With r²SCAN+U, we obtain for triclinic Ni8La15SrO32 (P1, No. 1) (element: O, face: (0 0 1)) an energy of a vacancy of O in a face of 3.09 eV. With DFT (r2SCAN), we obtain for CsRbLa2Th2Ti2O12 (P4mm) a density of 6.62 g/cm³, an energy above competing phases of 39 meV/atom and a cohesive energy of 6.71 eV/atom. With r²SCAN+rVV10, we obtain for orthorhombic Cd14GeTe16 (Pmm2, No. 25) a volume of 34.4 Å³ per atom. Calculations on tetragonal InPd2Ni2Ac5 (P4/mbm, No. 127) with DFT (r2SCAN) yield a formation energy of -0.49 eV per atom. Calculations on tetragonal MoO2 (I4/m, No. 87) with DFT (r2SCAN) yield a density of 5.67 g/cm³, an energy above competing phases of 97 meV/atom and a cohesive energy of 5.78 eV/atom. Measurements on MoO2 (P21/c) find a cohesive energy of 6 eV per atom (heat of atomization of crystalline solid). Measurements on MoO2 (tugarinovite, P21/c) find a density of 6.58 g/cm³ (calculated from X-ray cell). Calculations on Sr4As2Se (I-42d) with DFT (r2SCAN) yield a density of 4.56 g/cm³, an energy above competing phases of -14 meV/atom and a cohesive energy of 3.86 eV/atom. Calculations on orthorhombic InCdAsTe (Pmc2_1, No. 26) with the study of doping limits (r²SCAN+rVV10, against HSE06's band edges) yield a p-type doping limit above the valence-band top of 0.18 eV and a n-type doping limit below the conduction-band bottom of -0.72 eV. With DFT (r2SCAN), we obtain for LiTiTa3N5 (Cmcm) a volume of 9.9 Å³ per atom. Calculations on Ba3MgAu5 (P-62m) with DFT (r2SCAN) yield a density of 9.05 g/cm³, an energy above competing phases of 20 meV/atom, a cohesive energy of 3.52 eV/atom and a states at Fermi level of 0.49 per eV per atom. Calculations on rhombohedral Sn2AsTe (R3m, No. 160) with r²SCAN+rVV10 yield a density of 6.43 g/cm³, an energy above competing phases of 60 meV/atom, a cohesive energy of 3.25 eV/atom and a states at Fermi level of 0.36 per eV per atom. With hybrid DFT (HSE06), we obtain for triclinic SbAs2I9 (P1, No. 1) a theoretical band gap of 2.54 eV. Calculations on CuGa2O3(OH) (P21/m) with hybrid DFT (HSE06) yield a theoretical least direct gap of 2.96 eV. With r²SCAN+rVV10, we obtain for rhombohedral GaCdLiO3 (R-3m, No. 166) a magnetic moment of 0.00 μB per atom. Calculations on rhombohedral Ba2Rb2SeS2 (R-3m, No. 166) with hybrid DFT (HSE06) yield a theoretical band gap of 3.27 eV. Calculations on hexagonal Ti5KO4 (P6_3mc, No. 186) with r²SCAN+rVV10 yield a bulk modulus of 174 GPa. With r²SCAN+rVV10, we obtain for Zr2N (I41/amd) a shear modulus of 94 GPa and a Young's modulus of 238 GPa. With DFT (r2SCAN), we obtain for tetragonal Co4Sc4Ge7 (I4/mmm, No. 139) (elements: metals) an energy of the cheapest swap of two unlike atoms of 1.96 eV. With DFT (r2SCAN), we obtain for tetragonal Os4ThNa2Si2P2 (I4/mmm, No. 139) a bulk modulus of 113 GPa. With DFT (r2SCAN), we obtain for triclinic Pd13Si2 (P-1, No. 2) a volume of 14.7 Å³ per atom. Calculations on a (130) slab of orthorhombic AlMn3C (Cmcm, No. 63) with RPBE yield an adsorption energy of H by RPBE of -0.46 eV. With DFT (r2SCAN), we obtain for trigonal Pd2La2S (P-3m1, No. 164) a theoretical band gap of 0.00 eV. Calculations on monoclinic Zn14AgTlS16 (Cm, No. 8) with r²SCANh yield a formation energy of -0.91 eV per atom. Calculations on orthorhombic Al2BaGe2 (Pnma, No. 62) with r²SCAN+rVV10 yield a formation energy of -0.51 eV per atom. With DFT-PBEsol, we obtain for monoclinic Y2LiKGe2S6 (P2_1/m, No. 11) a formation energy of -1.34 eV per atom. With DFT (r2SCAN), we obtain for a (110) slab of half-Heusler RhHfAs a work function of 3.88 eV. With HSE06 with spin-orbit coupling, we obtain for rhombohedral SnBi2S4 (R-3m, No. 166) an excess of the least direct gap over the band gap by HSE06 with spin-orbit coupling of 0.19 eV and a narrowing of HSE06's band gap by spin-orbit coupling of 0.51 eV. With DFT-PBEsol, we obtain for trigonal Pt2Ru (P-3m1, No. 164) a bulk modulus of 305 GPa. Calculations on the (134) surface of Mg2Ta2Mo3N8 (Cmcm) with DFT (r2SCAN) yield a surface energy of 2.46 J/m². With r²SCAN+rVV10, we obtain for monoclinic Mg5In4Ga2O24P4 (C2/m, No. 12) a magnetic moment of 0.00 μB per atom. Calculations on monoclinic Cs2SiSe3 (C2/m, No. 12) with r²SCAN+rVV10 yield a magnetic moment of 0.00 μB per atom. Calculations on a (201) slab of orthorhombic Ti24Li11N36 (Cmm2, No. 35) with DFT (r2SCAN) yield a surface energy of 0.98 J/m². With r²SCAN+U+rVV10, we obtain for B-V2O5 a magnetic moment of 0.00 μB per atom.